Calculated properties

Calculations on the etch step (*O)SiF3 + COF2(g) → *OCOF + SiF4(g) (COF2 breaking the last Si-O back bond; once the site has reacted with 2 HF) on amorphous SiO2 with 4.1 OH per nm² (at the Si that starts bonded to F at 1.56, F at 1.57, F at 1.57 and O at 1.60 Å, whose 1.60 Å bond breaks, 1.45 nm² cell) with RPBE//r²SCAN+rVV10 (remark: not checked against measurements; one patch of a glass that a learned potential made; one site of one small amorphous model; the surface is metastable, as it has a lower form) yield an E_ads = E(surface + reactant) − E(surface) − E(reactant) of 0.05 eV, a reaction energy ΔEr (free reactants → free products) of -0.32 eV, an energy of the separated products relative to the separated reactants for the best site found of -0.53 eV and an adsorbed product complex energy with respect to the isolated reactants of -0.20 eV.